Computed values

Within DFT-PBE, a sheet of S3SeSnTa in Pm, No. 6 (1L) is found to have a density of states within about 0.2 eV of the Fermi level of 0.387 states/eV per atom.

Within DFT-PBEsol, the (001) CoCu surface in P2/m, No. 10 (14.2 Å slab) is found to have a density of states within about 0.2 eV of the Fermi level of 0.922 states/eV per atom, a spin polarisation near the Fermi level of -64.00 % and a largest spin moment on one atom of 1.731 μB.